First-principles data

An In atom (neighbours O at 2.08, 2.11, 2.20, 2.24, 2.25 and 2.41 Å; nearest metal Zn at 2.99 Å; 4.59 Å from the defect) at an O vacancy (charge +1; the missing O was bonded to 2 Ga and 1 Zn; nearest metals Ga at 1.7 Å, Zn at 1.9 Å, In at 2.8 Å, Ga at 2.8 Å and In at 3.4 Å) in amorphous InGaZnO4 was studied in HSE06 on r2SCAN geometries (remark: not checked against measurements; a learned potential made the glass; this method's Ga and In couplings were 30 to 70% too small in two measured radicals; the isotropic part lacks core polarization; this form is never the stable one in HSE06), where its isotropic hyperfine constant A_iso of ¹¹⁵In equals 99.0 MHz, its smallest-magnitude principal value of the ¹¹⁵In hyperfine tensor equals 97.0 MHz, its middle eigenvalue of the In-115 hyperfine matrix (ordered by magnitude) equals 97.0 MHz and its ¹¹⁵In hyperfine interaction along the principal axis of strongest coupling equals 104 MHz.